First-principles data

r²SCAN run on near-interfacial V_O defect containing 2 added H atoms, m-HfO2(001) on a-SiO2, z = 1.5 Å into m-HfO2, with z = 0 at interface 1 (remark: one site in one model; a lower state of another sort isn't counted; not checked against measurements) finished: binding energy (positive if bound) relative to 2 separate atoms of interstitial H 4.7 Å into the monoclinic HfO2 (Fermi level at mid-gap of monoclinic HfO2) = 2.45 eV